{"compound": "RbKSnS3", "space_group": "P-1", "method": "r²SCAN+rVV10", "effective mass of electrons [mₑ]": 0.50}
{"compound": "UMn5P3", "space_group": "Pnma", "method": "DFT (r2SCAN)", "centroid of the occupied P 3p PDOS (EF = 0) [eV]": -4.77}
{"compound": "Sc5P4O", "space_group": "I4", "method": "DFT (r2SCAN)", "unscreened Drude plasma energy [eV]": 3.19, "minimum principal-axis bare plasma energy ħω_p,min [eV]": 2.94, "lowest plasmon frequency [eV]": 1.00, "width of the transparency window above the plasmon [eV]": 0.00, "solar absorptivity of the opaque material [%]": 61, "luminous transmittance of a 10 nm thick film [%]": 38}
{"compound": "SrSiH6", "space_group": "R-3m", "method": "hybrid DFT (HSE06)", "calculated min. direct gap [eV]": 3.94, "calculated E_gap with SO coupling [eV]": 2.93}